First-principles data

1. Zr4NbZn3 (space group P4/mmm, #123): r2SCAN bare plasma frequency ωpl 3.70 eV, Fermi velocity vF (rms) 3.60 ×10⁵ m/s, ρλ 13.8 ×10⁻¹⁶ Ω m², ωp,min 2.27 eV, largest principal plasma frequency 4.24 eV, ρλ along the most favorable axis 10.8 ×10⁻¹⁶ Ω m²
2. LaIn2Al (space group P4/mmm, #123): r2SCAN spectral extent of optical hyperbolicity 0.00 eV, mean imaginary dielectric constant ε₂ due to interband transitions at wavelengths of 800 to 2500 nm 33
3. Ca3Y2TaN6 (space group C2/m, #12): HSE06 size of the largest magnetic moment inside any nitrogen atomic sphere 0.17 μ_B
4. RhPtAu2 (space group P4mm, #99): r2SCAN net magnetic moment μ 0.00 μ_B/atom
5. Na2MgSn (space group P6_3/mmc, #194), 119Sn Mössbauer spectrum: r2SCAN isomeric shift of Sn referred to CaSnO3 or SnO2 1.82 mm/s, quadrupole splitting ΔEQ of Sn -0.39 mm/s, electric field gradient Vzz at Sn 4.76 ×10²¹ V/m², Sn quadrupolar asymmetry parameter ηQ 0.00
6. Sc3CoGa2 (space group Pnma, #62): r2SCAN net magnetic moment μ 0.00 μ_B/atom
7. V3PtBe8 (space group P3m1): r2SCAN shortest Be–Be distance 2.14 angstrom, closest V–Be contact distance 2.52 angstrom, closest Pt–Be contact distance 2.53 angstrom
8. ordered SrHf0.75Ti0.25O3 (space group P-1, #2): r²SCAN + spin-orbit coupling valence-band spin splitting Δv 0.00 meV, linear-in-k valence-band spin-splitting parameter 0.00 eV Å, spin splitting ΔCB 0.00 meV, conduction-band spin-splitting coefficient α 0.00 eV Å
9. Ca4MgNb3N8 (space group R-3m, #166): r2SCAN (remark: metallic, and in good metals electrons carry most of the heat) K/μ 1.34, speed of longitudinal sound waves 8.69 km s⁻¹, shear wave velocity 5.32 km s⁻¹, Debye velocity 5.87 km s⁻¹, θ_Debye 760 K, minimum lattice thermal conductivity κ_min 2.0 W/mK
10. CsNaPuBr6 (space group P-31c): r²SCAN+rVV10 net magnetic moment μ 0.44 μ_B/atom
11. Ba2Rh3 (space group P-3m1, #164): r²SCAN+rVV10 magnetization 0.11 T, spin polarization P at the Fermi energy -59 %
12. Cs2AgCaF6 (space group P4/mmm): r2SCAN Cs 5p PDOS per atom integrated over occupied states 5.9, EF-referenced center of mass of the occupied Cs 5p partial DOS -6.42 eV, Ag 4d PDOS per atom integrated over occupied states 9.3, EF-referenced center of mass of the occupied Ag 4d partial DOS -2.85 eV, F 2p PDOS per atom integrated over occupied states 5.8, EF-referenced center of mass of the occupied F 2p partial DOS -3.05 eV
13. Sb2O(SO4)(TeO3) (space group P-1, #2): r2SCAN mean Sb Bader volume 20.5 Å^3, mean Te Bader volume 16.8 Å^3, mean S Bader volume 3.6 Å^3, mean O Bader volume 15.2 Å^3
14. YMg8Ni4 (space group I4/mmm): r2SCAN (remark: metallic, and in good metals electrons carry most of the heat) K/μ 2.25, speed of longitudinal sound waves 5.42 km s⁻¹, shear wave velocity 2.86 km s⁻¹, Debye velocity 3.20 km s⁻¹, θ_Debye 368 K, minimum lattice thermal conductivity κ_min 0.93 W/mK
15. Y6GeSe2S3 (space group C2/m, #12): r2SCAN bare plasma frequency ωpl 4.16 eV, Fermi velocity vF (rms) 6.43 ×10⁵ m/s, ρλ 19.2 ×10⁻¹⁶ Ω m², ωp,min 4.05 eV, largest principal plasma frequency 4.27 eV, ρλ along the most favorable axis 18.6 ×10⁻¹⁶ Ω m²
16. YSb5O12 (space group R-3m, #166): r2SCAN ab-plane hole mass 1.4 m_0, hole effective mass along the c axis 5.0 m_0